First-principles data

formula; space group; method; bulk modulus [GPa]
SrTi4(AsO4)6; #148; r2SCAN; 60
LaMgZnIn; #216; r2SCAN; 52
VMo2S4; C2/c; r2SCAN; 102
CaLa11; P6/mmm; r2SCAN; 24
YZr2Cu4Si4; #71; r2SCAN; 140
Na4Mn2O5; #70; r2SCAN+U; 88
Hf6PdBi2; P-62m; r2SCAN; 123
ZnS2O6F2; #147; r2SCAN+rVV10; 24